Simulation summary

Crystal & Space group & Functional & Result \\
\hline
trigonal SrCrAsO6 & No. 149 & r²SCAN+U & magnetic moment on the chromium atom 1.01 μB; magnetic moment on the oxygen atom -0.04 μB \\
trigonal C6H18ClN3O7S & No. 159 & r²SCAN+rVV10 & rate of change of the band gap with pressure 97.1 meV/GPa; computed bandgap volume deformation potential αV -3.02 eV; computed change in the smallest direct energy gap per unit volumetric strain -2.56 eV; bulk modulus (K) 31.1 GPa \\
orthorhombic Ni2IrZn8 & No. 65 & r²SCAN & Vzz at the Ni nucleus -1.03 ×10²¹ V/m²; asymmetry parameter of the electric field gradient at Ni 0.87; absolute value of the nuclear quadrupole coupling constant of nickel 4.02 MHz; Ni NQR frequency ν_NQR (highest line) 2.25 MHz \\
orthorhombic CaZnHf2N4 & No. 63 & r²SCAN & distance between the nearest zinc and nitrogen atoms 1.95 Å; distance between the nearest hafnium and nitrogen atoms 2.10 Å; distance between the nearest calcium and nitrogen atoms 2.39 Å \\